Computed values

Compound	System	Functional	Remark	Result
diffusion of Ta along the boundary of a Σ7 (321)[-111] symmetric tilt bicrystal of fcc Rh	-	r²SCAN	this method missed its lab check	activation energy including any defect formation (along [-111]) 1.96 eV; activation energy including any defect formation (along [1-45]) 2.09 eV; activation energy in the easiest direction minus the bulk's -1.75 eV; activation energy in the easiest direction minus the bulk's, plus the segregation energy -1.81 eV
low-density a-InGaZnO4 (ρ = 4.75 g/cm³)	O atom (bonded to 2 In and 1 Zn; to 2 In, 1 Ga and 1 Zn without the defect; 2.49 Å from the defect) at an O vacancy (charge +2; the missing O was bonded to 1 In and 3 Zn; nearest metals Zn at 2.0 Å, Zn at 2.5 Å, In at 2.5 Å, Zn at 2.9 Å and Zn at 3.2 Å)	r²SCAN	not checked against measurements; a learned potential made the glass; without the cell's charged background, about 0.2 eV higher per unit of positive charge; with the core hole its sign may differ	initial-state O 1s binding-energy shift (relative to its element's mean in the defect-free film) 0.06 eV; initial-state O 1s binding-energy shift (relative to the same atom without the defect) -0.12 eV
wurtzite ZnO with Mn on 4.17% of the cation sites	stress-free, one quasi-random Zn46Mn2O48 cell, lowest unconstrained path found for polarization reversal in 48 formula units	r²SCAN	not checked against measurements	switching barrier 59.8 meV per formula unit
CH3CH2CH3 on Si/Ti-terminated Ti5Si3(0001)	-	r²SCAN+rVV10//rev-vdW-DF2	the same calculation in rev-vdW-DF2 missed its lab check on binding energies; run without spin, with rev-vdW-DF2's change with spin added; the program warned about an electronic state	harmonic free energy of adsorption at 10 Pa (200 °C) 0.65 eV; harmonic free energy of adsorption at 10 Pa (300 °C) 0.89 eV; harmonic free energy of adsorption at 10 Pa (400 °C) 1.12 eV
monoclinic gallium(III) oxide	K at the Ga position, defect charge -1, S = 1/2, Ga position (6 × O, d_avg = 2.00 Å), ~C1 point symmetry	PBEsol on HSE06 geometries	this charge is never the stable one	net spin on all the Ga atoms -0.01 electrons; net spin on all the K atoms 0.03 electrons; net spin on all the O atoms 0.98 electrons
amorphous In-Ga oxide (In:Ga = 1:5)	O atom (bonded to 2 Ga at 1.82 to 1.85 Å), defect-free, quenched sample 5	LAK on r²SCAN geometries	such values missed their lab check; a learned potential made the glass	quadrupole coupling C_Q of ¹⁷O 5.44 MHz
gaseous SbPhCl2	name: dichloro(phenyl)antimony	binary-encounter-Bethe (BEB) theory on G0W0 levels//ωB97X-D3(BJ)	not checked against measurements	electron energy at the peak of the ionization cross section 68 eV
O vacancy with added NH near the interface of amorphous Al2O3 on ZnO(11-20)	d_int = 0.5 Å (in a-Al2O3, from interface #1)	HSE06	one site in one model; its depth differs with its charge; this method missed its lab check	transition level above valence band of ZnO (+2/0) 1.29 eV